formula, symmetry, theory, "energy of mixing ΔE_mix (reference states: BaInSnH and SrInSnH, both in space group P3m1) [meV/atom]"
BaSr2In3Sn3H3, R3, hybrid DFT (HSE06), 0.176